At the DFT (PBEsol) level, ScZrTaO6 (P-31c) shows an elastic Debye temperature θD of 537.8 K.